First-principles data

SCAN+rVV10 gives Mg4Ir3RhPt4Zn4 (P-43m) a formation energy of -0.6 eV per atom. WC predicts that SnBi2Se2Te2 (I-4m2) (remark: doubtful: it includes the strain energy of another functional's geometry) has a formation energy of -0.2 eV per atom. PET-MAD-S 1.6 (machine-learned potential) gives Hf4TaN4 (I4/m) a formation energy of -1.6 eV per atom. r²SCAN gives Hf3CN2 (C2/m) (ordering with C2/m symmetry, 44% of pairs unlike) a formation energy of -1.8 eV per atom. LDA predicts that Ti6CSe2 (C2/m) (remark: doubtful: it includes the strain energy of another functional's geometry) has a formation energy of -0.9 eV per atom. MS-PBEl predicts that SrAg5 (F-43m) has a formation energy of -0.1 eV per atom. PET-OMat-S (machine-learned potential) predicts that Rh2CoAl3 (P4/mmm) has a formation energy of -0.9 eV per atom. MACE-MPA-0 (machine-learned potential) gives V5Mn6Si (Cmmm) a formation energy of -0.4 eV per atom. r²SCAN gives SrPdP6 (C2/m) a formation energy of -0.5 eV per atom. MACE-MPA-0 (machine-learned potential) gives Sr2LuNbO6 (C2/m) a formation energy of -3.3 eV per atom. optB88-vdW predicts that tin selenide (R-3m) has a formation energy of -0.5 eV per atom. In the lab, SnSe (Pnma) shows a formation enthalpy of -21.5 kcal/mol (298 K). WC gives Sr2CoB2O6 (C2/m) (remark: doubtful: it includes the strain energy of another functional's geometry) a formation energy of -2.4 eV per atom.